Calculated properties

[RPA@r²SCAN] Ti₃MoB₄ (R3̄m): ΔH_f = -0.4 eV per atom
[PBEsol] NaAcPb₂S₄ (Cmme): ΔH_f = -1.2 eV per atom
[HSE06+D3(BJ)] InGaSeTe (P6̄m2): ΔH_f = -0.4 eV per atom
[PET-OMat-S (machine-learned potential)] LaAuSnS₃ (Cmcm): ΔH_f = -1.0 eV per atom
[PBEsol] Tl₂Al₃P₃S₃ (Pmm2): ΔH_f = -0.4 eV per atom
[LDA] Ag6Cu (R-3) (remark: doubtful: it includes the strain energy of another functional's geometry): ΔH_f = 0.1 eV per atom
[OFR2] H₄GeNBr₃ (R3) (remark: doubtful: it includes the strain energy of another functional's geometry): ΔH_f = -0.6 eV per atom
[MACE-MPA-0 (machine-learned potential)] KNaNpCl₆ (Cm): ΔH_f = -1.9 eV per atom